crystal  space group  system  method  remark  result
triclinic SnHfSiGeO7  P1  -  DFT (PBEsol)  -  lowest zone-center optical phonon frequency (negative if imaginary) 63.87 cm⁻¹; ε∞ (isotropic average) 4.314; mean long-wavelength refractive index 2.077
MgZnTe2  P-4m2  -2.25% biaxial strain in the (001) plane  r2SCAN meta-GGA  -  lowest zone-center optical phonon frequency (negative if imaginary) 42.49 cm⁻¹; ε∞ (isotropic average) 6.250; mean long-wavelength refractive index 2.500; birefringence (ne − no) -0.015
tetragonal B2NP  P-4m2  -3% biaxial strain in the (110) plane  GFN1-xTB (tight binding)  -  lowest zone-center optical phonon frequency (negative if imaginary) 229.5 cm⁻¹
cubic ZrRhAs  F-43m  -  DFT-LDA  -  lowest zone-center optical phonon frequency (negative if imaginary) 199.1 cm⁻¹
Mg2Hg2S3Se  R3m  on the lattice of Mg2Cd2S3Se  HSE06 hybrid DFT  -  lowest zone-center optical phonon frequency (negative if imaginary) 22.33 cm⁻¹
tetragonal P3S3O2  I4/mmm  -  rVV10  doubtful: differences from other cells or methods may come from unequal k-meshes, smearings or other settings  lowest zone-center optical phonon frequency (negative if imaginary) -404.3 cm⁻¹
monoclinic Zr2CuPdAl2  C2/m  -  DFT (PBEsol)  -  lowest zone-center optical phonon frequency (negative if imaginary) 103.4 cm⁻¹
trigonal MgYAu2Cd2  P-3m1  +1.5% biaxial strain in the (0001) plane  DFT (PBEsol)  -  lowest zone-center optical phonon frequency (negative if imaginary) 49.56 cm⁻¹
Hg4ZnSe2Te3  Imm2  +4.5% shear strain between [001] and [010]  DFT (PBEsol)  -  lowest zone-center optical phonon frequency (negative if imaginary) 15.17 cm⁻¹
tetragonal Ta5Fe  P4/mmm  +2.4% biaxial strain in the (100) plane  r2SCAN meta-GGA  -  lowest zone-center optical phonon frequency (negative if imaginary) 62.10 cm⁻¹
GaHI  Immm  -  DFT (PBEsol)  -  lowest zone-center optical phonon frequency (negative if imaginary) -79.56 cm⁻¹; ε∞ (isotropic average) 6.343; mean long-wavelength refractive index 2.519
trigonal Cd2Mn2SeTe3  P3m1  on the lattice of Cd2Zn2SeTe3  PET-OMat-S (machine-learned potential)  -  lowest zone-center optical phonon frequency (negative if imaginary) 21.54 cm⁻¹
Ga3AlN2As2  Cmm2  -  PET-OMAD-S (machine-learned potential)  -  lowest zone-center optical phonon frequency (negative if imaginary) 101.0 cm⁻¹
tetragonal LaY4Cd  P4/mmm  -  DFT (PBEsol)  -  lowest zone-center optical phonon frequency (negative if imaginary) 53.03 cm⁻¹; 300 K lattice-scattering resistivity in the basal plane 76.80 μΩ-cm; ρc (phonon-limited, 300 K) 221.7 μΩ-cm; electron-phonon mass enhancement parameter λ 0.659; conduction-electron mean free path at 300 K 1.875 nm
tetragonal Mg2ScPd3  P4/mmm  +1.5% uniaxial strain along [110]  DFT (PBEsol)  -  lowest zone-center optical phonon frequency (negative if imaginary) 90.79 cm⁻¹
cubic TaAlAg4  F-43m  -  HSE06 hybrid DFT  -  lowest zone-center optical phonon frequency (negative if imaginary) -67.84 cm⁻¹
monoclinic CaPbC4N4S4  C2  -  DFT (PBEsol)  -  lowest zone-center optical phonon frequency (negative if imaginary) 42.17 cm⁻¹
hexagonal Cr2ZnB  P63/mmc  -  DFT (PBEsol)  -  lowest zone-center optical phonon frequency (negative if imaginary) 93.27 cm⁻¹
tetragonal CaRhNiSi2  I-4m2  +2.4% uniaxial strain along [110], other dimensions held  SevenNet-l3i5 (machine-learned potential)  -  lowest zone-center optical phonon frequency (negative if imaginary) 122.2 cm⁻¹
monoclinic InAu2Bi  Pm  at 4 GPa  r2SCAN meta-GGA  -  lowest zone-center optical phonon frequency (negative if imaginary) 25.63 cm⁻¹
hexagonal SrAlSn  P-6m2  -  DFT (PBEsol)  -  lowest zone-center optical phonon frequency (negative if imaginary) -29.75 cm⁻¹
cubic tungstic oxide  -  -  DFT-LDA  -  lowest zone-center optical phonon frequency (negative if imaginary) -240.4 cm⁻¹
SrPdP  P-6m2  -  SevenNet-0 (machine-learned potential)  -  lowest zone-center optical phonon frequency (negative if imaginary) 77.49 cm⁻¹
tetragonal HgZnS2  I-42d  at 4.5 GPa  HSE06 hybrid DFT  -  lowest zone-center optical phonon frequency (negative if imaginary) 35.69 cm⁻¹